Calculations on LuOs3B2 in P6/mmm with DFT-PBE yield a heat of formation of -0.3 eV atom⁻¹.
Calculations on Rh$_3$Mn$_3$S$_8$ in R$\bar{3}$m with r2SCAN+rVV10 yield a heat of formation of -0.8 eV atom⁻¹.